crystal; system; functional; remark; shift in adsorption energy vs. the clean surface (positive if weaker) [eV]
Ru(acac)2(CO)2 adsorbed on Al-terminated RuAl(100) precovered with 4.3 C2H5 per nm²; 1.61 nm² cell, acac: acetylacetonate; optB88-vdW//rev-vdW-DF2; "the same calculation in rev-vdW-DF2 missed its lab check on clean surfaces; it binds differently on the clean surface"; 2.89